{"formula": "AgSCl", "sg": "Cm, No. 8", "xc": "r²SCAN+rVV10", "closest S–S contact distance [Å]": 1.96, "minimum silver–sulfur bond distance d_min [Å]": 2.50, "minimum silver–chlorine bond distance d_min [Å]": 2.51}
{"formula": "NaRbSe", "sg": "P4/nmm, No. 129", "xc": "r²SCAN+rVV10", "minimum sodium–selenium bond distance d_min [Å]": 2.91, "minimum rubidium–selenium bond distance d_min [Å]": 3.45}
{"formula": "TiVMo6", "sg": "P4/mmm", "xc": "r²SCAN", "closest Mo–Mo contact distance [Å]": 2.69, "minimum vanadium–molybdenum bond distance d_min [Å]": 2.69, "minimum titanium–molybdenum bond distance d_min [Å]": 2.72}
{"formula": "MgK₆Br₈", "sg": "Fm3̄m, No. 225", "xc": "r²SCAN+rVV10", "minimum magnesium–bromine bond distance d_min [Å]": 2.73, "minimum potassium–bromine bond distance d_min [Å]": 3.23}